Formula  Symmetry  System  Functional  Remark  Result
SrCO3  Imm2  -  rMS-RPBEl  -  electron effective mass 0.61 electron masses
Cs2MgI3Cl  Immm  -  HSE06 hybrid DFT  -  formation energy -1.67 eV per atom
Ti4Cu3Hg  I4/mmm  -  HSE06 hybrid DFT  doubtful: the cells may be in different spin or electronic states, so their differences needn't come from the stated change  density of states within about 0.4 eV of the Fermi level 0.882 states/eV per atom; energy of mixing from TiHg and TiCu in the P4/mmm structure 60.12 meV/atom
AgAlSSe  Pm  -  HSE06+D3(BJ)  -  calculated smallest direct gap 1.227 eV; hole mass (harmonic mean over directions) 0.600 m_e
VFeIrNi  P-1  -  DFT (PBEsol)  doubtful  density of states within about 0.4 eV of the Fermi level 0.733 states/eV per atom; spin polarisation near the Fermi level -25.99 %; largest spin moment on one atom 1.974 μB
HgZn4SSe4  R3m  biaxial ε_∥ = -1%, (10-10) plane  HSE06 hybrid DFT  -  lattice constant c 49.49 Å; density 5.748 g/cm³; mean distance to the nearest neighbour 2.440 Å; shortest distance from Se to its first shell of neighbours 2.442 Å; longest distance from Se to its first shell of neighbours 2.613 Å; strain normal to the (10-10) plane 0.889 %
monoclinic CaGe2O5  -  -  rMGGAC  -  calculated band gap 3.93 eV
SrCaAsBr  R3m  -  mBEEF  -  calculated band gap 2.13 eV
CsF2  I4/mmm  -  WC  -  density of states within about 0.2 eV of the Fermi level 0.457 states/eV per atom; mean Fermi velocity 5.009 10⁵ m/s
CsRbAuI  F-43m  -  PET-MAD-S 1.6+D3(BJ) (machine-learned potential)  -  bulk modulus 15 GPa
pyrite-type CdO2  -  -  DFT-LDA  -  volume 12.1 Å³ per atom
LuTiAl6  P-6m2  -  DFT (PBEsol)  -  elastic constant C33 156.1 GPa; elastic constant C44 67.65 GPa; Poisson's ratio (Hill average) 0.244; longitudinal speed of sound in a polycrystal 6.027 km/s; transverse speed of sound in a polycrystal 3.507 km/s; elastic Debye temperature 453.1 K
Zn5S3SeTe  R3m  +3% biaxial strain in (10-10), no Poisson relaxation  r2SCAN meta-GGA  -  energy relative to the unstrained cell 18.52 meV/atom; mean in-plane stress, positive in tension 4.225 GPa
PbMg4Te3Se2  C2/m  -  SOGGA  doubtful  hole mass (harmonic mean over directions) 0.386 m_e
Cd4SnS3Se2  Imm2  -  DFT-LDA  doubtful: it includes the strain energy of another functional's geometry  formation energy -0.52 eV per atom
La2CrMoO8  C2  +1% uniaxial strain along [001]  HSE06 hybrid DFT  -  magnetic moment 0.17 μB per atom